Computed values

r2SCAN+SOC predicts that the neutral H_i defect in Zr2N (P-3m1, #164) (27-atom cell, N-rich growth conditions) (remark: doubtful: it includes the strain energy of another functional's geometry) has a formation energy of -1.25 eV.

r2SCAN meta-GGA gives the neutral V_In defect (next to 4 P) in In2Al6P5As3 (P3m1, #156) (64 atoms per supercell, pure elements as reference) (remark: doubtful) a formation energy of 4.11 eV.

r2SCAN meta-GGA gives the neutral V_In defect (site 2 of 2) in In4Ga2P3As3 (P-4m2, #115) (24 atoms per supercell, pure elements as reference) a formation energy of 3.86 eV.

r2SCAN+rVV10 gives the neutral V_C defect in TaC (I4/mmm, #139) (C-rich chemical potentials, 32 atoms per supercell, biaxial ε_∥ = -1.6% in (001)) (remark: doubtful: it includes the strain energy of another functional's geometry) a formation energy of 0.60 eV.